First-principles data

At the SCAN level, BaSrTi2O6 [Fm-3m, #225] shows a ΔEf of -3.46 eV atom⁻¹.